Computed values

[r2SCAN+rVV10] PdTe₅ (P2/m, No. 10), (001) facet, terminated by half a plane of Te over Te and Te: tensile surface stress τ averaged over in-plane directions = 0.1 N/m
[r2SCAN] Pd5SbAs (P4/mmm), (112) surface, ending in 2 Pd over PdSbAs: tensile surface stress τ averaged over in-plane directions = 2.2 N/m